Computed values

cubic double perovskite BaBiO3 by r2SCAN → mean Bader basin volume (Ba) 24.7 Å³, mean Bader basin volume (Bi) 14.0 Å³, mean Bader basin volume (O) 15.0 Å³
SrScHfPt2 (I-4m2) by r2SCAN → mean Bader basin volume (Sr) 19.6 Å³, mean Bader basin volume (Sc) 11.8 Å³, mean Bader basin volume (Hf) 17.1 Å³, mean Bader basin volume (Pt) 34.1 Å³
NiAsF (P21, No. 4) by r2SCAN → mean Bader basin volume (Ni) 10.9 Å³, mean Bader basin volume (As) 20.0 Å³, mean Bader basin volume (F) 12.2 Å³
Sr2Rh4InAs3 (P-4m2) by r2SCAN → mean Bader basin volume (Sr) 17.4 Å³, mean Bader basin volume (Rh) 20.2 Å³, mean Bader basin volume (In) 18.1 Å³, mean Bader basin volume (As) 19.7 Å³
V2Ni5Rh2 (P-1, No. 2) by r2SCAN → mean Bader basin volume (V) 9.3 Å³, mean Bader basin volume (Ni) 11.3 Å³, mean Bader basin volume (Rh) 15.3 Å³
Rb2KUO4 (C2/m, No. 12) by r2SCAN+U → mean Bader basin volume (Rb) 24.8 Å³, mean Bader basin volume (K) 18.4 Å³, mean Bader basin volume (U) 16.3 Å³, mean Bader basin volume (O) 16.1 Å³
RbNa2ScCl6 (C2, No. 5) by r2SCAN+rVV10 → mean Bader basin volume (Rb) 28.2 Å³, mean Bader basin volume (Na) 8.9 Å³, mean Bader basin volume (Sc) 9.6 Å³, mean Bader basin volume (Cl) 33.8 Å³
Na3V3O8 (C2/m, No. 12) by r2SCAN+U → mean Bader basin volume (Na) 8.6 Å³, mean Bader basin volume (V) 7.7 Å³, mean Bader basin volume (O) 15.9 Å³
YFeSn3 (Cmmm, No. 65) by r2SCAN → mean Bader basin volume (Y) 18.2 Å³, mean Bader basin volume (Fe) 16.5 Å³, mean Bader basin volume (Sn) 28.6 Å³
La5In3O (I4/mcm, No. 140) by r2SCAN → mean Bader basin volume (La) 27.0 Å³, mean Bader basin volume (In) 42.7 Å³, mean Bader basin volume (O) 14.7 Å³
Zn3O(SO4)2 (Cmcm, No. 63) by r2SCAN → mean Bader basin volume (Zn) 9.8 Å³, mean Bader basin volume (S) 3.5 Å³, mean Bader basin volume (O) 15.1 Å³
Y2MgIr4Si3 (P-4m2, No. 115) by r2SCAN → mean Bader basin volume (Y) 14.5 Å³, mean Bader basin volume (Mg) 5.2 Å³, mean Bader basin volume (Ir) 25.2 Å³, mean Bader basin volume (Si) 11.9 Å³
Ca2HfTaAs4 (P2/m) by r2SCAN → mean Bader basin volume (Ca) 13.5 Å³, mean Bader basin volume (Hf) 14.2 Å³, mean Bader basin volume (Ta) 15.4 Å³, mean Bader basin volume (As) 29.6 Å³
BCl3 (P63/m) by r2SCAN+rVV10 → mean Bader basin volume (B) 3.1 Å³, mean Bader basin volume (Cl) 31.9 Å³
Ti4MoMn5 (P4/mmm, No. 123) by r2SCAN → mean Bader basin volume (Ti) 10.1 Å³, mean Bader basin volume (Mo) 15.0 Å³, mean Bader basin volume (Mn) 15.6 Å³
Sc3Ag4Ge4 (Immm) by r2SCAN → mean Bader basin volume (Sc) 12.5 Å³, mean Bader basin volume (Ag) 19.5 Å³, mean Bader basin volume (Ge) 22.1 Å³
CaTaBO5 (C2/c, No. 15) by r2SCAN → mean Bader basin volume (Ca) 11.8 Å³, mean Bader basin volume (Ta) 8.8 Å³, mean Bader basin volume (B) 1.3 Å³, mean Bader basin volume (O) 13.3 Å³
LiCuPdF6 (Pc, No. 7) by r2SCAN+U → mean Bader basin volume (Li) 3.0 Å³, mean Bader basin volume (Cu) 9.0 Å³, mean Bader basin volume (Pd) 12.3 Å³, mean Bader basin volume (F) 13.0 Å³
NdAsO4 (I41/a) by r2SCAN → mean Bader basin volume (Nd) 15.8 Å³, mean Bader basin volume (As) 7.0 Å³, mean Bader basin volume (O) 13.4 Å³
vaterite-type YBO3 (C2/c, No. 15) by r2SCAN → mean Bader basin volume (Y) 12.1 Å³, mean Bader basin volume (B) 1.2 Å³, mean Bader basin volume (O) 13.7 Å³
C4H12Cl4S2Sn (P21/c, No. 14) by r2SCAN+rVV10 → mean Bader basin volume (Sn) 13.3 Å³, mean Bader basin volume (C) 10.5 Å³, mean Bader basin volume (H) 6.1 Å³, mean Bader basin volume (S) 22.2 Å³, mean Bader basin volume (Cl) 32.1 Å³
Sc2Cr4Ge3C3 (C2/c, No. 15) by r2SCAN → mean Bader basin volume (Sc) 10.0 Å³, mean Bader basin volume (Cr) 9.7 Å³, mean Bader basin volume (Ge) 20.1 Å³, mean Bader basin volume (C) 11.7 Å³
C13H11NSSe (P-1, No. 2) by r2SCAN+rVV10 → mean Bader basin volume (C) 11.1 Å³, mean Bader basin volume (H) 6.2 Å³, mean Bader basin volume (N) 15.4 Å³, mean Bader basin volume (Se) 28.9 Å³, mean Bader basin volume (S) 24.6 Å³
TiNiRhSn (F-43m, No. 216) by r2SCAN → mean Bader basin volume (Ti) 9.9 Å³, mean Bader basin volume (Ni) 13.8 Å³, mean Bader basin volume (Rh) 18.9 Å³, mean Bader basin volume (Sn) 17.1 Å³
K3USi2O8 (P-3m1, No. 164) by r2SCAN+U → mean Bader basin volume (K) 20.4 Å³, mean Bader basin volume (U) 15.3 Å³, mean Bader basin volume (Si) 2.8 Å³, mean Bader basin volume (O) 17.6 Å³
CsKSnF6 (P312) by r2SCAN → mean Bader basin volume (Cs) 38.3 Å³, mean Bader basin volume (K) 20.0 Å³, mean Bader basin volume (Sn) 9.3 Å³, mean Bader basin volume (F) 18.0 Å³
Mn5(HAsO4)2(AsO4)2·4H2O (C2/c, No. 15) by r2SCAN+U → mean Bader basin volume (Mn) 10.5 Å³, mean Bader basin volume (H) 1.6 Å³, mean Bader basin volume (As) 7.9 Å³, mean Bader basin volume (O) 15.5 Å³
CsAg2TiCl8 (P-1, No. 2) by r2SCAN+rVV10 → mean Bader basin volume (Cs) 37.7 Å³, mean Bader basin volume (Ag) 19.3 Å³, mean Bader basin volume (Ti) 8.2 Å³, mean Bader basin volume (Cl) 29.4 Å³
NiRh4Ir (Cmc21, No. 36) by r2SCAN → mean Bader basin volume (Ni) 10.2 Å³, mean Bader basin volume (Rh) 13.8 Å³, mean Bader basin volume (Ir) 15.3 Å³
BaEuCu2S2F2 (P4mm) by r2SCAN → mean Bader basin volume (Ba) 23.2 Å³, mean Bader basin volume (Eu) 18.2 Å³, mean Bader basin volume (Cu) 12.7 Å³, mean Bader basin volume (S) 23.7 Å³, mean Bader basin volume (F) 13.5 Å³
Ag2Sn3Te4 (C2/m, No. 12) by r2SCAN+rVV10 → mean Bader basin volume (Ag) 21.2 Å³, mean Bader basin volume (Sn) 26.1 Å³, mean Bader basin volume (Te) 34.9 Å³
C12H28Cl2CuN4O10 (P-1, No. 2) by r2SCAN+rVV10 → mean Bader basin volume (N) 12.0 Å³, mean Bader basin volume (H) 5.0 Å³, mean Bader basin volume (Cu) 12.0 Å³, mean Bader basin volume (C) 7.1 Å³, mean Bader basin volume (O) 15.8 Å³, mean Bader basin volume (Cl) 5.3 Å³